Computed values

r2SCAN + one-dimensional multiphonon theory with HSE06 coupling gives Cu incorporated on the Si sublattice in 4H-silicon carbide (Si_h site, net magnetic moment 2 μB when the charge is +1 and 3 μB when it is 0) (remark: the spin is unsure; one charge would lose its carrier to a band; such values missed their lab check badly, and real capture can be far faster) a direct multiphonon capture cross-section at 300 K (hole capture at charge 0) of 2.1e-15 cm².

ωB97X-D3(BJ) gives the gas-phase insertion MoCl5 + SiH2 → Mo(SiH2Cl)Cl4 a Mo-Cl distance (broken bond, in the product) of 2.78 Å, a Mo-Cl Mayer bond order (broken bond, in the product) of 0.32, a Mo-Si distance (new bond in the product) of 2.48 Å, a Mo-Si Mayer bond order (new bond in the product) of 0.87, a Si-Cl distance (new bond in the product) of 2.07 Å and a Si-Cl Mayer bond order (new bond in the product) of 1.01.

scalar-relativistic ωB97M-V predicts that a two-atom system of uncharged Ag and Sb in free space (lowest-energy state found, zero impact parameter, as a function of c.m. collision energy) (remark: not checked against measurements) has a distance of closest approach (at 1 eV) of 2.042 Å, a distance of closest approach (at 3 eV) of 1.929 Å, a distance of closest approach (at 10 eV) of 1.729 Å, a distance of closest approach (at 30 eV) of 1.499 Å, a distance of closest approach (at 100 eV) of 1.231 Å and a distance of closest approach (at 300 eV) of 0.978 Å.

RPBE//rev-vdW-DF2 gives the reaction Mo((CH3)3CNH)(NH2)* → Mo((CH3)3CNH2)(NH)* on Mo/N-terminated β-Mo2N(001) (remark: this method puts whole depositions too far uphill; the program warned about an electronic state) a reaction energy (each species adsorbed separately) of 0.60 eV.

r²SCAN predicts that O at the asymmetric 33.6° grain boundary (-2 -13 5)/(-3 -3 2) (Σ33) in bcc Mo (lowest-energy structure located, 5.73 solutes per nm²) (remark: a lower structure may exist) has a shortest O-Mo distance of 1.96 Å, a mean Bader charge of the O solute atoms of -1.18 e and a mean Voronoi volume of the O solute atoms of 11.5 Å³.

PBE0-D3(BJ)//ωB97X-D3(BJ) gives the protonolysis reaction GeH<sub>4</sub>(g) + HI(g) → GeH<sub>3</sub>I(g) + H<sub>2</sub>(g) (remark: the same calculation in ωB97M-V missed its lab check on activation energies) an activation enthalpy at 298 K (from separated reactants, singlet path) of 146.5 kJ/mol.

r2SCAN+rVV10 gives (cyclopentadienyl)tris(dimethylamido)hafnium adsorbed on a full inhibitor layer of pivalic acid (bound by tBuCOOH → C5H9O2* + ½ H2; 3.8 per nm²), less one molecule per cell, on Ru (0001), bare (A = 1.57 nm² per cell) a shortest distance from the molecule's H to an inhibitor's H of 2.21 Å, a height of the precursor's Hf above the undisturbed layer's top heavy atom of 2.8 Å and a net Bader charge of the adsorbed molecule of 0.00 e.

LAK on r2SCAN geometries gives an In atom (bonded to 5 O at 2.07 to 2.32 Å) in a-InGaZnO<sub>4</sub> (cooling rate 270 K/ps) (no defects, quench #6) (remark: such values missed their lab check, which had only other elements; a learned potential made the glass) a quadrupole coupling C_Q of ¹¹⁵In of -279 MHz.

DD-r2SCAN + one-dimensional multiphonon theory with HSE06 coupling gives the Hf interstitial in silicon (spin-polarized, total moment 2 μB at charge state +2 and 3 μB at charge state +1) (remark: the spin is unsure; from an extrapolated curve; other routes probably dominate; such values missed their lab check badly, and real capture can be far faster) a direct multiphonon capture cross-section at 300 K (hole capture at charge +1) of 5.3e-19 cm².

r²SCAN gives the C54 TiSi2(001) / 3 atomic planes of N-terminated rock-salt TiN(111) / bcc Mo(110) junction (listed from the bottom up, matched at 7:18:20 surface cells, strained by up to 3.1%, each crystal's close-packed rows turned from the last one's by 15° then 0°, with a the shortest axis and c the longest) (remark: an idealized interface) an interlayer spacing (between the lower TiSi2 and the TiN) of 1.61 Å, a shortest Si-N distance (between the lower TiSi2 and the TiN) of 1.77 Å, a shortest Si-Ti distance (between the lower TiSi2 and the TiN) of 2.79 Å, a shortest Ti-N distance (between the lower TiSi2 and the TiN) of 1.94 Å and a shortest Ti-Ti distance (between the lower TiSi2 and the TiN) of 2.74 Å.

vdW-DF2 predicts that the OsO<sub>4</sub> adsorption complex on clean Cu(111) (molecular adsorption, coverage 1.14 nm⁻²) (remark: the same calculation in r2SCAN+rVV10 missed its lab check) has an adsorption energy (negative if bound) of -0.59 eV.

HSE06 gives Al incorporated on the Si sublattice in hafnon (hafnium silicate) (ground-state structure at each charge state q) (remark: not checked against measurements) a relaxation volume (charge -1, Fermi level at the valence band top) of 5.1 Å³, a relaxation volume (charge -1, Fermi level at the conduction band bottom) of 1.2 Å³, a slope of the formation energy with tensile biaxial strain in the (001) plane (charge -1, Fermi level at the valence band top) of -37 meV/% and a slope of the formation energy with tensile strain under uniaxial stress along [100] (charge -1, Fermi level at the valence band top) of -17 meV/%.